Computed values

K2S (dipotassium monosulfide) (Fm-3m, no. 225) | GGA-PBEsol | isotropic Poisson ratio (VRH): 0.289 | polycrystalline longitudinal elastic wave velocity v_l: 4.274 km s⁻¹ | polycrystalline transverse sound velocity: 2.326 km s⁻¹ | Debye characteristic temperature from elastic data: 242.0 K
rock-salt BaTe (Fm-3m) | GGA-PBEsol | isotropic Poisson ratio (VRH): 0.266 | polycrystalline longitudinal elastic wave velocity v_l: 3.270 km s⁻¹ | polycrystalline transverse sound velocity: 1.846 km s⁻¹ | Debye characteristic temperature from elastic data: 175.9 K